DFT results

| formula | space group | case | method | remark | result | measured |
|---|---|---|---|---|---|---|
| Y3IrNi2Al3 | P-62m | - | r²SCAN-L | - | mean density of states in a window of roughly ±0.2 eV centred on E_F 0.806 states/eV per atom | - |
| (100) SrO₃ surface | Aea2 | 11.7 Å thick layer | r²SCAN | - | electron affinity (EA) 1.4 eV | - |
| MgPb₇Se₄S₄ | Cm | - | GGA-PBEsol | - | m_e* 0.18 m_e | - |
| Cs₂AgF₅ | P4/mmm | neutral vacant F site (5-fold site), calculated in a cell of 32 atoms | HISS | doubtful | theoretical largest gap near E_F 2.430 eV | - |
| Au₄Cu | C2/m | neutral vacant Cu site, 30-atom cell, Au-rich growth conditions | HSE | doubtful: it includes the strain energy of another functional's geometry | E_f 0.6 eV | - |
| (100) PdCrO₄ surface | Cmmm | 9.4 Å thick layer | r²SCAN+rVV10 | - | mean density of states in a window of roughly ±0.2 eV centred on E_F 0.353 states/eV per atom; spin polarization ratio near the Fermi energy 83.73 %; largest local magnetic moment (spin contribution) 2.102 Bohr magnetons | - |
| (101̄0) BaTiBi₃ surface | P6₃/mmc | 13.0 Å thick layer | PET-OMAD-S (machine-learned potential) | - | surface energy σ 0.2 J/m^2 | - |
| CuMnFe₄O₈ | F4̄3m | - | r²SCAN | - | mean density of states in a window of roughly ±0.4 eV centred on E_F 0.451 states/eV per atom; spin polarization ratio near the Fermi energy 62.34 %; largest local magnetic moment (spin contribution) 4.064 Bohr magnetons | - |
| Mo₂SSeTe₂ | C2/m | two-dimensional (2D) nanosheet, 1-layer | r²SCAN | doubtful | ionization energy 5.9 eV | - |
| Mo4Se3Te5 | Pm | - | B3LYP | - | theoretical largest gap near E_F 1.735 eV; theoretical gap between the highest occupied and lowest unoccupied levels 1.735 eV | - |
| TaVO₅ | Pnma | Ru on the vanadium site, on 1 of 4 sublattice sites | HSE | doubtful | theoretical largest gap near E_F 1.372 eV | - |
| CsPbTlBr₆ | P312 | - | PBEsol+D3(BJ) | - | theoretical min. direct gap 1.599 eV | - |
| (001) CaPt₄Ge₂ surface | P4₂/mnm | 7.9 Å thick layer | r²SCAN+SOC | doubtful: it includes the strain energy of another functional's geometry | surface energy σ 1.4 J/m^2 | - |
| Pt₁₃Ag₃ | Amm2 | - | r²SCAN | - | mean density of states in a window of roughly ±0.4 eV centred on E_F 1.146 states/eV per atom | - |
| TiS | P63/mmc | Ru substituting for Ti, 1 in 18 | HSE | - | mean density of states in a window of roughly ±0.4 eV centred on E_F 0.483 states/eV per atom | - |
| La₂BiO₂ | I4/mmm | Se on the O site, on 1 of 10 sublattice sites | r²SCAN+rVV10 | - | energy of substitution 5.5 eV | - |
| TiFeAl₂ | F4̄3m | - | PBEsol+DMFT | - | maximum PM-phase persistent d-shell moment 0.000 Bohr magnetons; maximum equal-time d-shell moment 1.729 Bohr magnetons | - |
| (100) TlHF₂ surface | I4/mcm | 5.9 Å thick layer | GGA-PBEsol | - | ionization energy 7.1 eV | - |
| Pt2NiAl4 | R-3m | (10-10) surface, 6.0 Å film | r²SCAN | - | mean density of states in a window of roughly ±0.2 eV centred on E_F 0.385 states/eV per atom | - |
| (110) WNi₂ surface | Immm | 8.5 Å thick layer | r²SCAN | - | surface energy σ 2.6 J/m^2 | - |
| L12 VPd₃ | - | Mn on the vanadium site, on 1 of 8 sublattice sites | r²SCAN | - | mean density of states in a window of roughly ±0.4 eV centred on E_F 0.926 states/eV per atom; spin polarization ratio near the Fermi energy 54.72 %; total magnetic moment per cell 14.65 Bohr magnetons; largest local magnetic moment (spin contribution) 4.228 Bohr magnetons | - |
| C15 NbCr2 | Fd-3m | Ag substituting for Nb, 1 in 8 | BEEF-vdW | - | mean density of states in a window of roughly ±0.4 eV centred on E_F 1.005 states/eV per atom | - |
| TaNb₅Ru₆ | Immm | - | GGA-PBEsol | - | mean density of states in a window of roughly ±0.4 eV centred on E_F 0.714 states/eV per atom; G_VRH 89.47 GPa; Hill-averaged Young's modulus 240.5 GPa; Poisson's ratio (Voigt–Reuss–Hill average) 0.344; v_L (polycrystal) 5.800 km/s; transverse wave speed c_T in a polycrystalline solid 2.827 km/s | - |
| Cr₃FeCo₈ | Cm | - | MACE-MPA-0 (machine-learned potential) | - | bulk modulus K 220 GPa | - |
| WO₃ (tungstia) | Pbcm | - | HLE16 | - | theoretical largest gap near E_F 1.432 eV; theoretical gap between the highest occupied and lowest unoccupied levels 1.432 eV | WO3 (P21/c): band gap 2.6 eV (bulk) |
| Fe₅Co₂Ni | I4/mmm | neutral Fe-on-Ni antisite, calculated in a cell of 32 atoms | GGA-PBEsol | - | avg. 1NN radial relaxation around the defect (+ outward, − inward) -0.012 Å; greatest distance moved by any host atom 0.017 Å | - |
| (110) RuSn surface | Pm3̄m | 9.0 Å thick layer | r²SCAN+SOC | - | surface energy σ 1.1 J/m^2 | - |
| Rb2PbTe2 | Ibam | neutral Rb vacancy, 30-atom cell | LDA | doubtful: the moment doesn't fit the electron count, so bands are partly filled on this k-mesh | theoretical largest gap near E_F 1.354 eV; theoretical gap between the highest occupied and lowest unoccupied levels 0.000 eV | - |
| TlFeBr4 | Pnna | (001) surface, 15.2 Å film | HSE | not the ground state | theoretical energy band gap 2.9 eV | - |
| CdZn₃SeTe₃ | Cm | - | HSE | - | a-axis length 7.522 Å; unit-cell edge length b 4.346 Å; lattice constant c 14.39 Å; density ρ 5.523 g/cc; avg. NN distance r_NN 2.610 Å; avg. distance from Se to its 4 NNs 2.614 Å | - |
| YInI₆ | C2 | two-dimensional (2D) nanosheet, 3-layer-thick film | r²SCAN+D3(BJ) | - | electron affinity (EA) 4.7 eV | - |
| YSc2Hf3N6 | C2/m | - | PET-OMAD-S (machine-learned potential) | - | cell volume per atom 12 Å3/atom | - |